First-principles data

According to hybrid DFT (HSE06), the (11-20) facet of RbMgSbBr6 (P312) (3.5 Å film) (remark: doubtful: the cell's symmetry or starting geometry may have kept it from a lower structure) has an electron affinity (EA) of 4.0 eV.
According to DFT (LDA), the (101) facet of Fe2PtPdNi2 (P4/mmm) (5.1 Å film) has a D(E) averaged from about 0.2 eV below to about 0.2 eV above E_F of 1.241 states/eV per atom, a near-E_F spin polarization of -64.39 % and a largest single-site spin moment (m_max) of 3.017 μ_B.
According to HSE06+D3, a neutral missing Se atom (V(Se)) (site 1 of 5) in WMo3S3Se5 (P1) (24-atom cell) has a calculated widest gap in the density of states around E_F of 0.617 eV and a calculated HOMO-LUMO gap of 0.617 eV.
At the DFT (PBEsol) level, substitutional Re on the Ag site (Re(Ag)) in PtAg3 (Pm-3m) (1 in 24) shows a D(E) averaged from about 0.4 eV below to about 0.4 eV above E_F of 0.393 states/eV per atom.
According to WC, a neutral Al antisite on the Ti site (Al(Ti)) in Ti2Al5 (I4/mmm) (35-atom cell, Ti-rich) (remark: doubtful: it includes the strain energy of another functional's geometry) has a ΔE_f of -0.3 eV.
At the DFT (r2SCAN) level, substitutional As on the O site (As(O)) (1-fold site) in tetragonal PTO (P4mm) (1 in 18) shows a net spin magnetic moment per cell of 1 μ_B and a largest single-site spin moment (m_max) of 0.314 μ_B.
At the evGW0@r²SCAN level, InAl3AsSb3 (Pm) shows a calculated widest gap in the density of states around E_F of 0.865 eV and a calculated HOMO-LUMO gap of 0.865 eV.
According to hybrid DFT (HSE06), the (001) facet of Ru2CoAl2 (I4/mmm) (14.0 Å film) has a magnetic moment of 0.6 Bohr magnetons per atom.
At the LAK level, Nb5WGa2 (P-4m2) shows a D(E) averaged from about 0.4 eV below to about 0.4 eV above E_F of 1.011 states/eV per atom.
According to DFT (r2SCAN), Ba6Au3SbAs2 (Immm) has a bulk modulus B_0 of 37 GPa.
In the lab, V2CGe (P63/mmc) shows a = 3, c = 12.25 Å (MAX phase) and a density of 6.49 g/cm³ (theoretical density from lattice parameters). At the DFT (r2SCAN) level, V2CGe (P63/mmc) shows a lattice constant a of 3.001 Å, a c lattice constant of 12.04 Å, a D_calc of 6.599 g cm⁻³, a mean nearest-neighbour distance of 2.177 Å and a shortest interatomic distance d_min of 2.035 Å.
At the DFT (PBEsol) level, the (010) surface of Pd5NiGeSi2 (Amm2) (5.6 Å film) shows a surface energy γ of 1.7 J m⁻².
According to HSE06+D3(BJ), a neutral missing Nb atom (V(Nb)) in NbWS3Se (Pm) (36-atom cell) has a D(E) averaged from about 0.4 eV below to about 0.4 eV above E_F of 0.319 states/eV per atom.
According to DFT (LDA), a two-dimensional crystal of Sc2S2BrI has a calculated widest gap in the density of states around E_F of 1.764 eV and a calculated HOMO-LUMO gap of 1.764 eV.
According to PBEsol+DMFT, a neutral Cl antisite on the Br site (Cl(Br)) in Rb2MnCl5Br (I4mm) (36-atom cell) has a maximum PM-phase persistent d-shell moment of 3.280 μ_B and a maximum short-time (τ = 0) d-shell moment of 3.489 μ_B.
At the DFT (PBEsol) level, Ba3Mg3CdAu4 (Cm) shows a ΔE_f of -0.6 eV/atom.
At the r²SCAN+SOC level, Ta2Mo2C3 (C2/m) shows a D(E) averaged from about 0.2 eV below to about 0.2 eV above E_F of 0.389 states/eV per atom.
According to BEEF-vdW, a neutral missing Mo atom (V(Mo)) in TaMoS3Se (P-3m1) (36-atom cell, from the pure elements) (remark: doubtful: it includes the strain energy of another functional's geometry) has a ΔE_f of 5.5 eV.
According to r²SCAN+rVV10, Mn5B3 (Fmmm) has a D(E) averaged from about 0.4 eV below to about 0.4 eV above E_F of 0.436 states/eV per atom, a near-E_F spin polarization of 36.34 % and a largest single-site spin moment (m_max) of 2.268 μ_B.
At the DFT (r2SCAN) level, the (100) facet of Sc2ZrAl5 (I4/mmm) (8.2 Å film) shows a D(E) averaged from about 0.2 eV below to about 0.2 eV above E_F of 0.483 states/eV per atom.
According to DFT (PBEsol), substitutional As on the Se site (As(Se)) in MnFe3Se4 (P-42m) (1 in 16) has a lattice constant a of 5.326 Å, a c lattice constant of 5.271 Å, a mean dopant–neighbour distance over the 4 closest atoms of 2.306 Å and an atomic volume change ΔΩ/Ω_0 of -0.634 %.
At the SCAN level, Sc6AsP2Sb2Bi (C2/m) shows a D(E) averaged from about 0.4 eV below to about 0.4 eV above E_F of 0.227 states/eV per atom.
According to DFT (PBEsol), V5CoPt4 (P4/mmm) has an average volume per atom of 13 Å3/atom.
At the SevenNet-l3i5 (machine-learned potential) level, neutral Cu at an interstitial site (Cu(i)) in CrAs2 (chromium diarsenide) (Pnn2) (36-atom cell, As-rich) shows a ΔE_f of 0.7 eV.
According to r²SCAN+rVV10, a neutral missing Pt atom (V(Pt)) (site 1 of 2) in Ta2TiPt2Se10 (P1) (30-atom cell, from the pure elements) (remark: doubtful: it includes the strain energy of another functional's geometry) has a ΔE_f of 2.5 eV.
According to hybrid DFT (HSE06), Sn substituting for Zn in Zn2PN3 (Cmc21) (1 in 12) has a lattice constant a of 9.437 Å, a unit cell dimension b of 5.535 Å, a c lattice constant of 4.970 Å, a mean dopant–neighbour distance over the 4 closest atoms of 2.325 Å and an atomic volume change ΔΩ/Ω_0 of 3.200 %.
According to N12-SX, KBaHgSb (F-43m) has a calculated lowest direct bandgap of 1.623 eV.
At the DFT (r2SCAN) level, a neutral missing Sn atom (V(Sn)) in Pb2Sn2SSe3 (R-3m) (32-atom cell) shows an average displacement of first-nearest-neighbor atoms away from the defect site of 0.121 Å and a greatest distance moved by any host atom of 0.230 Å.
At the PET-OMat-S (machine-learned potential) level, a neutral Zn vacancy in LaScZn4 (F-43m) (24-atom cell, from the pure elements) shows a ΔE_f of 1.2 eV.
At the MS-B86bl level, the (10-10) facet of Mg3La3Au2In (P-62m) (6.5 Å film) (remark: doubtful: it includes the strain energy of another functional's geometry) shows a surface energy γ of 1.0 J m⁻².
At the DFT (PBEsol) level, the (100) facet of MnRh2Sb (I4/mmm) (8.2 Å film) shows an E_vac − E_F of 4.5 eV.
According to DFT (r2SCAN), Sc3HfTiN4 (C2/m) has a D_calc of 6.205 g cm⁻³, a mean nearest-neighbour distance of 2.198 Å, a lattice constant a of 26.02 Å, a unit cell dimension b of 3.154 Å, a c lattice constant of 5.454 Å and an angle β between the conventional lattice vectors a and c of 93.98 degrees.